Simulation summary

SiGe [Cm], (010) surface, 5.9 Å film, hydrogen-capped; WC; ionisation energy: 4.59 eV
BiAs₃ [R3̄m], (0001) surface, film 3.7 angstroms in thickness; LDA; ionisation energy: 5.28 eV
AlFrPo₂ [C2/c], (001) surface, film 12.3 angstroms in thickness; HSE12; ionisation energy: 5.22 eV
Au₂BaSiSe₄ [I222], (001) surface, film 8.2 angstroms in thickness; r²SCAN; ionisation energy: 5.53 eV
AlYCO [R3̄m], (112̄0) surface, film 8.6 angstroms in thickness; r2SCAN+D3(BJ)-ATM; ionisation energy: 3.31 eV
CsNaHgF6 [P312], (11-20) surface, 8.9 Å film; r²SCAN; ionisation energy: 7.88 eV
Ga₂In₂As₃Sb [Cm], (010) surface, film 10.6 angstroms in thickness; r²SCAN; ionisation energy: 4.98 eV
V₂Pd₃S₈ [P3̄m1], two-dimensional (2D) nanosheet, layer number N = 1; HSE06+D3; ionisation energy: 7.57 eV
PdSe6I2 [P-1], sheet, 1 layer; r2SCAN+D3(BJ)-ATM; ionisation energy: 5.76 eV
GaHgSbTe [R3m], (112̄0) surface, film 6.6 angstroms in thickness; LDA; ionisation energy: 5.11 eV
ScYRb₂S₄ [P3̄m1], (112̄0) surface, film 3.9 angstroms in thickness; r2SCAN+D3(BJ)-ATM; ionisation energy: 5.38 eV
Al₄GaP₄As [Imm2], (100) surface, film 7.8 angstroms in thickness; r2SCAN+D3(BJ); ionisation energy: 5.88 eV
Au₂Ca₂AsSb [P3m1], (112̄0) surface, film 4.5 angstroms in thickness; MVS; ionisation energy: 3.96 eV
ilmenite-type MgGeO3 [R-3], (10-11) surface, 16.4 Å film; GGA-PBEsol; ionisation energy: 5.93 eV
PtHf₂Se₃Te₃, two-dimensional (2D) nanosheet; r²SCAN; ionisation energy: 5.11 eV
AgP2VS6, Mg substituting for P in a sheet, 1 in 4; GGA-PBEsol (remark: not the ground state; doubtful); ionisation energy: 5.67 eV
PbCs₂F₂Cl₂ [I4/mmm], (100) surface, film 4.9 angstroms in thickness; r2SCAN+SOC; ionisation energy: 5.83 eV
anatase-type TaNO, (110) surface, film 9.7 angstroms in thickness; HSE; ionisation energy: 7.02 eV
BiSeI [Pnma], (010) surface, film 6.3 angstroms in thickness; GGA-PBEsol; ionisation energy: 5.45 eV; vs lab value: BiSeI (Pnma): ionisation energy 6.3 eV (approximate, BiOI contamination on sample surface)
KFrI₂ [R3̄m], (112̄0) surface, film 13.0 angstroms in thickness; TPSS; ionisation energy: 5.19 eV
BaScCuSe3 [P21/m], (010) surface, 6.0 Å film; AM05; ionisation energy: 4.21 eV
CdHg3S2Te2 [R3m], (11-20) surface, 8.7 Å film; HISS; ionisation energy: 6.04 eV
Rb2CdSnTe4 [I-42m], (100) surface, 13.1 Å film; GGA-PBEsol; ionisation energy: 5.27 eV
AlOCl, neutral oxygen monovacancy in a sheet, cell size N_atoms = 24; HISS; ionisation energy: 9.07 eV